## reaction TiCpCl3(g) + 7/4 N2H4(g) → TiN(s) + CpH(g) + 3/4 N2(g) + 3 HCl(g) + NH3(g)
rev-vdW-DF2 results
remark: this method missed its lab check, putting depositions too far uphill
reaction energy (electronic): -0.17 eV
Gibbs free energy of reaction at 200 °C and 1 bar partial pressure of each gas: -2.55 eV
Gibbs free energy of reaction at 300 °C and 1 bar partial pressure of each gas: -2.94 eV
Gibbs free energy of reaction at 400 °C and 1 bar partial pressure of each gas: -3.34 eV

## reaction Co(acac)3(g) + 2 SiH3CH3(g) → CoSi2(s) + 11/5 CH2CCCCH2(g) + 6 CO(g) + 121/10 H2(g), acac: acetylacetonate
r²SCAN+rVV10//rev-vdW-DF2 results
remark: this method missed its lab check, putting depositions too far uphill
reaction energy (electronic): 20.89 eV
Gibbs free energy of reaction at 200 °C and 1 bar partial pressure of each gas: 6.67 eV
Gibbs free energy of reaction at 300 °C and 1 bar partial pressure of each gas: 4.26 eV
Gibbs free energy of reaction at 400 °C and 1 bar partial pressure of each gas: 1.83 eV

## balanced reaction WO2Cl2(g) + 3 CH3CH(CH3)OH(g) ⟶ W(s) + 2 H2O(g) + 2 HCl(g) + 3 CH3C(CH3)O(g)
RPBE//rev-vdW-DF2 results
remark: this method missed its lab check, putting depositions too far uphill
reaction energy (electronic): 2.76 eV
Gibbs free energy of reaction at 200 °C and 1 bar partial pressure of each gas: 0.15 eV
Gibbs free energy of reaction at 300 °C and 1 bar partial pressure of each gas: -0.31 eV
Gibbs free energy of reaction at 400 °C and 1 bar partial pressure of each gas: -0.78 eV

## reaction 11/7 Mo5Si3(s) + Mo(N(CH3)2)4(g) → 6/7 MoSi2(s) + Si3N4(s) + 8 MoC(s) + 12 H2(g)
optB88-vdW//rev-vdW-DF2 results
remark: this method missed its lab check, putting depositions too far uphill
reaction energy (electronic): -6.25 eV
Gibbs free energy of reaction at 200 °C and 1 bar partial pressure of each gas: -14.17 eV
Gibbs free energy of reaction at 300 °C and 1 bar partial pressure of each gas: -15.27 eV
Gibbs free energy of reaction at 400 °C and 1 bar partial pressure of each gas: -16.40 eV

## reaction Ni(CH2CHCH2)Cp(g) + 3 SiH3N(CH3)2(g) → NiSi2(s) + CpH(g) + SiH3CH2CHCH2(g) + 3 HN(CH3)2(g) + H2(g)
RPBE//rev-vdW-DF2 results
remark: this method missed its lab check, putting depositions too far uphill
reaction energy (electronic): -1.53 eV
Gibbs free energy of reaction at 200 °C and 1 bar partial pressure of each gas: -2.51 eV
Gibbs free energy of reaction at 300 °C and 1 bar partial pressure of each gas: -2.76 eV
Gibbs free energy of reaction at 400 °C and 1 bar partial pressure of each gas: -3.00 eV

## reaction Ru(PhEt)(chd)(g) + 1/2 O2(g) → Ru(s) + PhEt(g) + C6H6(g) + H2O(g), PhEt: ethylbenzene, chd: 1,3-cyclohexadiene
optB88-vdW//rev-vdW-DF2 results
remark: this method missed its lab check, putting depositions too far uphill
reaction energy (electronic): -3.49 eV
Gibbs free energy of reaction at 200 °C and 1 bar partial pressure of each gas: -4.74 eV
Gibbs free energy of reaction at 300 °C and 1 bar partial pressure of each gas: -4.99 eV
Gibbs free energy of reaction at 400 °C and 1 bar partial pressure of each gas: -5.23 eV

## reaction Pt(acac)2(g) + 3/4 CH3CH(CH3)OH(g) → Pt(s) + 7/4 Hacac(g) + 3/4 CH3C(CH3)O(g) + 3/8 C2H4(g) + 1/2 CO(g), Hacac: acetylacetone (enol), acac: acetylacetonate
r²SCAN+rVV10//rev-vdW-DF2 results
remark: this method missed its lab check, putting depositions too far uphill
reaction energy (electronic): -0.05 eV
Gibbs free energy of reaction at 200 °C and 1 bar partial pressure of each gas: -1.64 eV
Gibbs free energy of reaction at 300 °C and 1 bar partial pressure of each gas: -1.94 eV
Gibbs free energy of reaction at 400 °C and 1 bar partial pressure of each gas: -2.22 eV

## reaction Ni(tmeda)Cl2(g) + 1/2 N2H4(g) → Ni(s) + tmeda(g) + 1/2 N2(g) + 2 HCl(g), tmeda: tetramethylethylenediamine
r²SCAN+rVV10//rev-vdW-DF2 results
remark: this method missed its lab check, putting depositions too far uphill
reaction energy (electronic): 1.38 eV
Gibbs free energy of reaction at 200 °C and 1 bar partial pressure of each gas: -0.45 eV
Gibbs free energy of reaction at 300 °C and 1 bar partial pressure of each gas: -0.76 eV
Gibbs free energy of reaction at 400 °C and 1 bar partial pressure of each gas: -1.07 eV

## the reaction Hf(CH3O)(MeCp)2(CH3)(g) + 1/2 Si2Cl6(g) → HfSi(s) + 2 cyclo[C(CH2)CHCHCHCH](g) + CO(g) + 1/2 H2(g) + CH4(g) + 3 HCl(g)
rev-vdW-DF2 results
remark: this method missed its lab check, putting depositions too far uphill
reaction energy (electronic): 7.69 eV
Gibbs free energy of reaction at 200 °C and 1 bar partial pressure of each gas: 3.02 eV
Gibbs free energy of reaction at 300 °C and 1 bar partial pressure of each gas: 2.19 eV
Gibbs free energy of reaction at 400 °C and 1 bar partial pressure of each gas: 1.35 eV

## reaction ScBr3(g) + 5/6 Si3H8(g) → ScSi(s) + 3/2 SiBr2(g) + 10/3 H2(g)
RPBE//rev-vdW-DF2 results
remark: this method missed its lab check, putting depositions too far uphill
reaction energy (electronic): 2.47 eV
Gibbs free energy of reaction at 200 °C and 1 bar partial pressure of each gas: 0.83 eV
Gibbs free energy of reaction at 300 °C and 1 bar partial pressure of each gas: 0.53 eV
Gibbs free energy of reaction at 400 °C and 1 bar partial pressure of each gas: 0.22 eV

## reaction Ir(EtCp)(chd)(g) → Ir(s) + cyclo[C(CHCH3)CHCHCHCH](g) + C6H6(g) + 3/2 H2(g), chd: 1,3-cyclohexadiene
r²SCAN+rVV10//rev-vdW-DF2 results
remark: this method missed its lab check, putting depositions too far uphill
reaction energy (electronic): 0.72 eV
Gibbs free energy of reaction at 200 °C and 1 bar partial pressure of each gas: -1.44 eV
Gibbs free energy of reaction at 300 °C and 1 bar partial pressure of each gas: -1.81 eV
Gibbs free energy of reaction at 400 °C and 1 bar partial pressure of each gas: -2.19 eV

## reaction NiCp(NO)(g) + 5/2 SiH2I2(g) → NiSi(s) + cyclo[CH(SiI3)CHCHCHCH](g) + 1/2 SiI2(g) + 1/2 I2(g) + NH3(g) + H2O(g)
r²SCAN+rVV10//rev-vdW-DF2 results
remark: this method missed its lab check, putting depositions too far uphill
reaction energy (electronic): -3.40 eV
Gibbs free energy of reaction at 200 °C and 1 bar partial pressure of each gas: -3.25 eV
Gibbs free energy of reaction at 300 °C and 1 bar partial pressure of each gas: -3.29 eV
Gibbs free energy of reaction at 400 °C and 1 bar partial pressure of each gas: -3.34 eV

## reaction Ni(dmap)2(g) + AlH3(N(CH3)3)(g) → NiAl(s) + 2 CH3N(CH3)CH2C(CH3)O(g) + N(CH3)3(g) + 5/2 H2(g), dmap: 1-dimethylamino-2-propoxide
r²SCAN+rVV10//rev-vdW-DF2 results
remark: this method missed its lab check, putting depositions too far uphill
reaction energy (electronic): 0.09 eV
Gibbs free energy of reaction at 200 °C and 1 bar partial pressure of each gas: -3.04 eV
Gibbs free energy of reaction at 300 °C and 1 bar partial pressure of each gas: -3.61 eV
Gibbs free energy of reaction at 400 °C and 1 bar partial pressure of each gas: -4.19 eV

## reaction Ti(C6H6)2(g) + Si2H6(g) → TiSi2(s) + C6H6(g) + 3 C2H2(g) + 3 H2(g)
RPBE//rev-vdW-DF2 results
remark: this method missed its lab check, putting depositions too far uphill
reaction energy (electronic): 4.48 eV
Gibbs free energy of reaction at 200 °C and 1 bar partial pressure of each gas: 0.83 eV
Gibbs free energy of reaction at 300 °C and 1 bar partial pressure of each gas: 0.14 eV
Gibbs free energy of reaction at 400 °C and 1 bar partial pressure of each gas: -0.55 eV

## reaction Co(tmeda)Cl2(g) + 3 AlH(CH3)2(g) → CoAl(s) + 2 AlH(CH3)Cl(g) + 4 C2H4(g) + 2 HCN(g) + 11/2 H2(g), tmeda: tetramethylethylenediamine
optB88-vdW//rev-vdW-DF2 results
remark: this method missed its lab check, putting depositions too far uphill
reaction energy (electronic): 4.10 eV
Gibbs free energy of reaction at 200 °C and 1 bar partial pressure of each gas: -3.22 eV
Gibbs free energy of reaction at 300 °C and 1 bar partial pressure of each gas: -4.47 eV
Gibbs free energy of reaction at 400 °C and 1 bar partial pressure of each gas: -5.72 eV

## reaction 5 Ti(N(CH3)2)4(g) + 12 SiHCl3(g) → Ti5Si3(s) + 9 SiCl4(g) + 20 CH3NCH2(g) + 16 H2(g)
rev-vdW-DF2 results
remark: this method missed its lab check, putting depositions too far uphill
reaction energy (electronic): 26.91 eV
Gibbs free energy of reaction at 200 °C and 1 bar partial pressure of each gas: 5.78 eV
Gibbs free energy of reaction at 300 °C and 1 bar partial pressure of each gas: 2.12 eV
Gibbs free energy of reaction at 400 °C and 1 bar partial pressure of each gas: -1.56 eV

## reaction 1.362 W(s) + HCHO(g) → 0.02128 W17O47(s) + WC(s) + H2(g)
r²SCAN+rVV10//rev-vdW-DF2 results
remark: not checked against measurements
reaction energy (electronic): -2.53 eV
Gibbs free energy of reaction at 200 °C and 1 bar partial pressure of each gas: -2.37 eV
Gibbs free energy of reaction at 300 °C and 1 bar partial pressure of each gas: -2.31 eV
Gibbs free energy of reaction at 400 °C and 1 bar partial pressure of each gas: -2.25 eV

## reaction Co(CH2CHCH2)(CO)3(g) + 1/2 CH3CH(CH3)OH(g) → Co(s) + 1/2 CH3C(CH3)O(g) + 3/2 CH2CCH2(g) + 3/2 CO2(g)
rev-vdW-DF2 results
remark: this method missed its lab check, putting depositions too far uphill
reaction energy (electronic): 1.35 eV
Gibbs free energy of reaction at 200 °C and 1 bar partial pressure of each gas: -0.11 eV
Gibbs free energy of reaction at 300 °C and 1 bar partial pressure of each gas: -0.39 eV
Gibbs free energy of reaction at 400 °C and 1 bar partial pressure of each gas: -0.65 eV

## reaction 60/13 ZrAl3(s) + [Al(N(CH3)2)3]2(g) → 32/13 Al4C3(s) + 6 AlN(s) + 60/13 ZrC(s) + 18 H2(g)
rev-vdW-DF2 results
remark: this method missed its lab check, putting depositions too far uphill
reaction energy (electronic): -12.50 eV
Gibbs free energy of reaction at 200 °C and 1 bar partial pressure of each gas: -25.34 eV
Gibbs free energy of reaction at 300 °C and 1 bar partial pressure of each gas: -27.14 eV
Gibbs free energy of reaction at 400 °C and 1 bar partial pressure of each gas: -29.00 eV

## reaction MoH2Cp2(g) + 2 SiHCl3(g) + 3 H2(g) → MoSi2(s) + CpH(g) + 3/2 C2H4(g) + C2H2(g) + 6 HCl(g)
rev-vdW-DF2 results
remark: this method missed its lab check, putting depositions too far uphill
reaction energy (electronic): 5.27 eV
Gibbs free energy of reaction at 200 °C and 1 bar partial pressure of each gas: 2.64 eV
Gibbs free energy of reaction at 300 °C and 1 bar partial pressure of each gas: 2.07 eV
Gibbs free energy of reaction at 400 °C and 1 bar partial pressure of each gas: 1.51 eV

## reaction ZrCp2Cl2(g) + 2 SiH4(g) → ZrSi2(s) + 2 CpH(g) + 2 H2(g) + 2 HCl(g)
RPBE//rev-vdW-DF2 results
remark: this method missed its lab check, putting depositions too far uphill
reaction energy (electronic): 2.83 eV
Gibbs free energy of reaction at 200 °C and 1 bar partial pressure of each gas: 0.91 eV
Gibbs free energy of reaction at 300 °C and 1 bar partial pressure of each gas: 0.52 eV
Gibbs free energy of reaction at 400 °C and 1 bar partial pressure of each gas: 0.13 eV

## the reaction Rh(C2H4)2(acac)(g) + 7 NH3(g) → Rh(s) + 7 HCN(g) + 2 CO(g) + 29/2 H2(g), acac: acetylacetonate
r²SCAN+rVV10//rev-vdW-DF2 results
remark: this method missed its lab check, putting depositions too far uphill
reaction energy (electronic): 20.10 eV
Gibbs free energy of reaction at 200 °C and 1 bar partial pressure of each gas: 6.83 eV
Gibbs free energy of reaction at 300 °C and 1 bar partial pressure of each gas: 4.77 eV
Gibbs free energy of reaction at 400 °C and 1 bar partial pressure of each gas: 2.68 eV

## reaction 1/2 [Cu(Me-amd)]2(g) + 1/2 AlI3(g) → Cu(s) + 1/2 AlI(g) + CH3CHNCH3(g) + HCN(g) + HI(g), Me-amd: N,N'-dimethylacetamidinate
optB88-vdW//rev-vdW-DF2 results
remark: this method missed its lab check, putting depositions too far uphill
reaction energy (electronic): 3.03 eV
Gibbs free energy of reaction at 200 °C and 1 bar partial pressure of each gas: 0.86 eV
Gibbs free energy of reaction at 300 °C and 1 bar partial pressure of each gas: 0.46 eV
Gibbs free energy of reaction at 400 °C and 1 bar partial pressure of each gas: 0.07 eV

## reaction MoCp(CO)2(NO)(g) + 1/9 NH3(g) → Mo(s) + 5/6 CpH(g) + 17/6 CO(g) + 5/9 N2(g) + 1/6 H2O(g)
RPBE//rev-vdW-DF2 results
remark: this method missed its lab check, putting depositions too far uphill
reaction energy (electronic): 1.52 eV
Gibbs free energy of reaction at 200 °C and 1 bar partial pressure of each gas: -1.02 eV
Gibbs free energy of reaction at 300 °C and 1 bar partial pressure of each gas: -1.51 eV
Gibbs free energy of reaction at 400 °C and 1 bar partial pressure of each gas: -1.98 eV